indium gallium aluminum nitride (InGaAl4N6) in #8 was studied in PBE+D3, where its ΔE<sub>mix</sub> vs. Cm GaAl<sub>2</sub>N<sub>3</sub> and Cm InAl<sub>2</sub>N<sub>3</sub> equals 17.56 meV atom⁻¹.